BaNiGe2 (R-3m), (11-20) facet, 14.2 Å slab
functional: BEEF-vdW
remark: doubtful: it includes the strain energy of another functional's geometry
surface energy: 0.67 J/m²

Ti4Ru5Ga (P4/mmm), (110) facet, 8.6 Å slab
functional: PET-OMat-S (machine-learned potential)
surface energy: 2.37 J/m²

Cu2GeS2Se (Imm2), (010) facet, 22.4 Å slab
functional: HISS
remark: doubtful: it includes the strain energy of another functional's geometry
surface energy: 0.34 J/m²

CaPtZnAl2 (I4mm), (100) facet, 8.2 Å slab
functional: DFT (LDA)
remark: doubtful: it includes the strain energy of another functional's geometry
surface energy: 1.44 J/m²

MgY2 (P4/mmm), (110) facet, 5.2 Å slab
functional: DFT-r2SCAN
surface energy: 0.96 J/m²

Co3Si (Cmcm), (001) surface, 7.3 Å film
functional: PET-OMat-S (machine-learned potential)
surface energy: 2.44 J/m²

YHg3 (P63/mmc), (10-10) facet, 11.3 Å slab
functional: DFT-PBEsol
surface energy: 0.92 J/m²

ordered Cd0.8Zn0.2S0.8Se0.2 (Imm2), (010) facet, 8.1 Å slab
functional: DFT-HSE06
surface energy: 0.37 J/m²

Ba3Sn2 (P43212), (100) surface, 13.1 Å film
functional: DFT-PBEsol
surface energy: 0.60 J/m²

Fe3RhCo2 (P4/mmm), (110) surface, 6.0 Å film
functional: DFT-r2SCAN
remark: doubtful: it includes the strain energy of another functional's geometry
surface energy: 2.44 J/m²

BaPtSi3 (I4mm), (100) surface, 6.6 Å film
functional: DFT-PBEsol
surface energy: 1.02 J/m²

ε-In2S3, (10-10) facet, 7.6 Å slab
functional: DFT-PBEsol
surface energy: 0.34 J/m²

Nb4VRu (P4/mmm), (101) facet, 9.0 Å slab
functional: DFT-r2SCAN
surface energy: 2.70 J/m²

Zr6NbRh5 (Immm), (001) facet, 20.6 Å slab
functional: DFT-HSE06
remark: doubtful: it includes the strain energy of another functional's geometry
surface energy: 1.57 J/m²

Sc2Fe3Al (P63/mmc), (10-10) surface, 12.9 Å film
functional: PET-OMat-S (machine-learned potential)
surface energy: 1.82 J/m²

Ti4VN4 (I4/m), (001) surface, 6.3 Å film
functional: DFT-HSE06
remark: doubtful: it includes the strain energy of another functional's geometry
surface energy: 1.36 J/m²

Ag2Cu7 (C2/m), (100) facet, 5.2 Å slab
functional: EAM (force field)
surface energy: 1.20 J/m²

ordered Sr0.8Ca0.2S (I4/mmm), (100) facet, 8.4 Å slab
functional: BLYP
remark: doubtful: it includes the strain energy of another functional's geometry
surface energy: 0.70 J/m²

Pt5Al (Cmmm), (010) facet, 5.8 Å slab
functional: DFT-r2SCAN
surface energy: 1.81 J/m²

PtAg3Zn4 (P4/mmm), (110) facet, 10.2 Å slab
functional: DFT-PBEsol
surface energy: 1.28 J/m²

RbNaTlBi (R3m), (11-20) facet, 5.3 Å slab
functional: MACE-MPA-0 (machine-learned potential)
surface energy: 0.21 J/m²

RuRhZnSn (F-43m), (110) facet, 4.4 Å slab
functional: SOGGA
remark: doubtful: it includes the strain energy of another functional's geometry
surface energy: 1.99 J/m²

Ta2Ni3 (P4/nmm), (110) surface, 6.6 Å film
functional: DFT-r2SCAN
surface energy: 2.41 J/m²

HfZr2N (Cmc21), (100) facet, 8.0 Å slab
functional: DFT-PBEsol
surface energy: 2.25 J/m²

Hf4Pd (I4/mmm), (110) facet, 9.0 Å slab
functional: MACE-MPA-0 (machine-learned potential)
surface energy: 1.60 J/m²

Cu8Al3 (C2/m), (100) facet, 11.9 Å slab
functional: PET-OMat-S (machine-learned potential)
surface energy: 1.68 J/m²

FeRh5Ga4 (P4/mmm), (110) surface, 4.2 Å film
functional: SevenNet-0 (machine-learned potential)
surface energy: 1.41 J/m²

Sc5CuZn4 (P4/mmm), (110) surface, 9.3 Å film
functional: DFT-PBEsol
surface energy: 1.46 J/m²

ordered Mg0.2Zn0.8Se (I-4), (100) facet, 18.0 Å slab
functional: DFT-PBEsol
surface energy: 0.77 J/m²

AuCrTe2 (R-3m), (10-10) facet, 10.3 Å slab
functional: PET-OMat-S (machine-learned potential)
surface energy: 0.50 J/m²

Pt7Ag6 (R-3m), (10-11) facet, 4.5 Å slab
functional: DFT-HSE06
remark: doubtful: it includes the strain energy of another functional's geometry
surface energy: 1.40 J/m²

ScTaGa (P4/nmm), (001) facet, 14.9 Å slab
functional: BEEF-vdW
remark: doubtful: it includes the strain energy of another functional's geometry
surface energy: 0.97 J/m²